compound & space group & functional & shear modulus [GPa] & modulus of elasticity [GPa] \\
\hline
MgNb2O4 & Pnnm, No. 58 & DFT (r2SCAN) & 123 & 301 \\
HfIrGe & Pnma, No. 62 & DFT (r2SCAN) & 96 & 250 \\
La3AuN & Pnma, No. 62 & DFT (r2SCAN) & 27 & 73 \\
Nb3Si2 & P4/mbm, No. 127 & DFT (r2SCAN) & 121 & 303 \\
TiVCoHg & P4/nmm & DFT (r2SCAN) & 38 & 103 \\
NdFe2Si2 & I4/mmm & DFT (r2SCAN) & 70 & 176 \\
SnV2O6 & P-31m, No. 162 & DFT (r2SCAN) & 113 & 291 \\
TlInCl2 & Amm2 & r2SCAN+rVV10 & 8 & 21 \\
chalcopyrite ZnSiP2 & - & DFT (r2SCAN) & 60 & 148 \\
Cu3Se2 & Imma & DFT (r2SCAN) & 21 & 57 \\
Mg2Cd3SiO4(PO4)2 & I41/acd, No. 142 & r2SCAN+rVV10 & 65 & 171 \\
Cd2InGaGe2N6 & P21, No. 4 & DFT (r2SCAN) & 75 & 195 \\
ScZr3N4 & Pm-3m, No. 221 & DFT-PBEsol & 172 & 423 \\
Mg2FeTi3N6 & P2/m, No. 10 & DFT (r2SCAN) & 156 & 379 \\
La2WO6 & C2/c & DFT (r2SCAN) & 49 & 128 \\
Ti12GeW2O32 & C2, No. 5 & r2SCAN+rVV10 & 89 & 232 \\